{"compound": "Y6TeO12", "space_group": "R-3", "method": "r²SCAN", "rms thermal displacement of Y atoms parallel to c at 298 K [Å]": 0.062, "root-mean-square displacement of yttrium perpendicular to the c axis at 298 K [Å]": 0.064, "rms thermal displacement of Te atoms parallel to c at 298 K [Å]": 0.051, "root-mean-square displacement of tellurium perpendicular to the c axis at 298 K [Å]": 0.052, "rms thermal displacement of O atoms parallel to c at 298 K [Å]": 0.075, "root-mean-square displacement of oxygen perpendicular to the c axis at 298 K [Å]": 0.077}